DFT results

At the derived from the RPA on formation and cohesion (on r2SCAN's orbitals) level, MgAl2O4 spinel (Fd-3m) shows a formation energy per O atom by the RPA of -5.88 eV.
At the derived from the RPA on formation and cohesion (on r2SCAN's orbitals) level, BaSrYNbO₆ (#216) shows a formation energy per O atom by the RPA of -5.57 eV.
At the derived from the RPA on formation and cohesion (on r2SCAN's orbitals) level, Sr₂LaTaO₆ (#4) shows a formation energy per O atom by the RPA of -5.59 eV.
According to derived from the RPA on formation and cohesion (on r2SCAN's orbitals), MgCdO2 (R-3m) has a formation energy per O atom by the RPA of -4.21 eV.
According to derived from the RPA on formation and cohesion (on r2SCAN's orbitals), Sr6Y2Al4O15 (C2) has a formation energy per O atom by the RPA of -6.13 eV.
According to derived from the RPA on formation and cohesion (on r2SCAN's orbitals), La₂Mo₂O₉ (#1) has a formation energy per O atom by the RPA of -3.94 eV.
According to derived from the RPA on formation and cohesion (on r2SCAN's orbitals), RaHfO₃ (#221) has a formation energy per O atom by the RPA of -5.98 eV.